Computed values

- Si⁴⁺–O–Si⁴⁺ diffusion path of platinum across site 19 (Si–O–Si = 132°) in a-SiO$_2$ structure A: PET-MAD (a learned potential) ΔE of the hop -0.206 eV, migration energy 0.191 eV
- In-doped a-Ti$_{0.50}$Si$_{0.50}$/Si contact (sample 25, dopant on Si site 2 in plane 2, with 4 Si neighbors): r2SCAN (VASP, relaxed, spin orbit: False) segregation energy ΔE$_{seg}$ vs. bulk -1.10 eV, ΔΦ$_{Bn}$ 0.282 eV, added volume ΔV from the dopant 7.37 Å³
- oxygen adsorbed on Pd(111): BEEF-vdW (VASP) E$_{ads}$(O) at 1/4 ML -1.11 eV, incremental adsorption energy of O from 1/4 to 1/2 ML coverage -0.572 eV, Δφ(θ = 1/4 ML) 0.62 eV
- GaH + ClH$_2$Si–F insertion reaction: ωB97M-V (PySCF) insertion barrier relative to separated reactants 66.01 kJ mol⁻¹, reaction energy ΔE -20.20 kJ mol⁻¹
- O$_2$/Ru(0001) (θ$_O$ = 1/2 ML): r2SCAN (our DFT code) O$_2$ dissociation barrier 0.00 eV, ΔE for dissociative adsorption of O$_2$ -3.83 eV, work function before O$_2$ adsorption 5.82 eV
- interfacial H hopping in Si(001)/SiO$_2$ (model A, charge state +1, path Si⁰-Si¹⁺-O, entry 16: r(Si-Si) = 2.34 Å, θ(Si-O-Si) = 139°): r2SCAN (VASP, relaxed) energy of formation relative to the atom in the silicon crystal and an identically charged host -0.84 eV, ΔE of the hop -0.294 eV
- S-doped a-Ti$_{0.50}$Si$_{0.50}$/Si contact (sample 14, dopant on Si site 1 in plane 2, with 4 Si neighbors): DFT-r2SCAN added volume ΔV from the dopant -10.4 Å³, remaining energy difference once the dopant is removed 0.00047 eV, magnitude of the residual volume change ΔV$_{res}$ after dopant removal 0.36 Å³
- pathway for Al(SH) insertion into the H$_3$Si-OH bond: CCSD(T) at the basis limit complex binding energy 33.62 kJ mol⁻¹, insertion barrier relative to separated reactants 26.21 kJ mol⁻¹, reaction energy ΔE -142.79 kJ mol⁻¹
- amorphous Ti$_{0.50}$Si$_{0.50}$ contact on Si (sample 10) with P in place of the Si atom at site 1 in the film (adjacent to 1 Ti and 3 Si): PET-MAD (a learned potential, unrelaxed) segregation energy ΔE$_{seg}$ vs. bulk -0.129 eV
- Sb substituting for Ge in plane 2 at the interface of amorphous Ti$_{0.50}$(Si,Ge)0.50 on Si$_{0.5}$Ge$_{0.5}$ (site 3, with 1 Ti, 3 Ge and 1 Si neighbors, sample 13): r2SCAN (VASP, relaxed, spin orbit: False) segregation energy ΔE$_{seg}$ vs. bulk -1.08 eV, ΔΦ$_{Bn}$ -0.131 eV, added volume ΔV from the dopant 8.94 Å³
- a Σ17(410) grain boundary in Cu with its roomy atom taken out and its tight atom taken out: LDA (SIESTA, unrelaxed, basis: double-ζ polarised) resistance-area product 0.3972 fΩ m²
- substitutional P on Si site 1 (2 Pt and 2 Si neighbors) in layer 1 of the a-Pt$_{0.50}$Si$_{0.50}$/Si interface (sample 3): a tunnelling model on r2SCAN (VASP, unrelaxed) log10 of the specific contact resistance in Ω cm² -8.88
- In-doped a-Mo$_{0.33}$Si$_{0.67}$/Si contact (sample 2, dopant on Si site 4 in plane 2, with 4 Si neighbors): r2SCAN (VASP, relaxed) segregation energy ΔE$_{seg}$ vs. bulk -1.28 eV, ΔΦ$_{Bn}$ 0.0883 eV, added volume ΔV from the dopant 11.2 Å³
- B hopping along Si⁰-Si³⁺-O at a Si(110)/SiO2 interface, model A (entry 1: Si-Si 2.33 Å, Si-O-Si 125°) at -3.0% strain with charge +1: PET-MAD (a learned potential) ΔE of the hop -1.15 eV, migration energy 1.48 eV
- Σ11(113) grain boundary in Mo with S for its roomy atom and its tight atom taken out: PET-MAD (a learned potential) energy of segregation per defect -1.88 eV, excess volume ΔV/A 0.528 Å
- P-doped a-Ti$_{0.50}$Ge$_{0.50}$/Ge contact (sample 1, dopant on Ge site 2 in plane 2, with 4 Ge neighbors): DFT-r2SCAN added volume ΔV from the dopant -3.39 Å³, remaining energy difference once the dopant is removed 0.00041 eV, magnitude of the residual volume change ΔV$_{res}$ after dopant removal 0.26 Å³
- S hopping along Sn(for Si¹⁺)-Se(for O)-Si⁴⁺ at a Si(111)/SiO2 interface, model C (across 20: Si-O-Si 135°): PET-MAD (a learned potential) ΔE of the hop -0.0543 eV, migration energy 0.951 eV
- oxygen adsorbed on Sc(0001): r2SCAN (VASP, four layers) E$_{ads}$(O) at 1/4 ML -6.77 eV, incremental adsorption energy of O from 1/4 to 1/2 ML coverage -6.71 eV, O adsorption energy (θ = 1/2 → 1 ML) -6.64 eV, Δφ(θ = 1/4 ML) -0.03 eV
- silicon contacted by amorphous Ti$_{0.50}$Si$_{0.50}$ (wide sample 1) with B in place of Si at site 8 of plane 5 (4 neighboring Si atoms): a tunnelling model on HSE06 + SOC log10 of the specific contact resistance in Ω cm² -8.81
- oxygen on two atomic layers of cobalt supported on the (111) face of nickel: the mean of r2SCAN and BEEF-vdW E$_{ads}$(O) at 1/4 ML -2.57 eV, Δφ(θ = 1/4 ML) 0.63 eV, energy of surface–subsurface layer interchange in the presence of chemisorbed O 0.00 eV per atom
- reaction in which (HO)(H$_3$C)(H$_3$SiO)Si–CF$_3$ eliminates CF$_2$: MP2 (PySCF) reaction barrier 1.469 eV, ΔE$_{rxn}$ 0.677 eV
- a (10-15) grain boundary in Ru with S for its roomy atom and S for its tight atom: PET-MAD (a learned potential) energy of segregation per defect -1.01 eV, grain boundary energy (GBE) 0.698 J m⁻², excess volume ΔV/A 0.948 Å
- oxygen on a monolayer of Pt on Ir(111), after 3 L of O2 at 400 K: PET-MAD (a learned potential) adsorption energy of the last O atoms added -1.02 eV, average adsorption energy E$_{ads}$ per oxygen adatom -1.41 eV
- Ge jump along Si(+1)-Si(+1)-O at the SiO$_2$/Si(110) interface strained by -5.0% (model D, entry 20: 2.33 Å Si-Si bond, 130° Si-O-Si angle): PET-MAD (a learned potential) defect formation energy relative to the atom in c-Si 4.02 eV, migration energy 0.301 eV